shandite-type Pb2Pd3Se2 / LDA / density of states N(E) averaged over approximately E_F ± 0.4 eV 0.383 states/eV per atom
Ag5Sr in No. 216, Na_Sr, 1 in every 4 substituted / LAK / density of states N(E) averaged over approximately E_F ± 0.4 eV 0.339 states/eV per atom
delafossite CoO2Pt, P_O, 1 in every 14 substituted / r2SCAN+rVV10 / density of states N(E) averaged over approximately E_F ± 0.4 eV 0.348 states/eV per atom
enargite-type Cu3S4Sb, Ga_Cu (site 2 of 2), 1 in every 12 substituted / r2SCAN (remark: doubtful: the average over energy may be far from the value at the Fermi level itself, and can even change the other way) / density of states N(E) averaged over approximately E_F ± 0.4 eV 0.318 states/eV per atom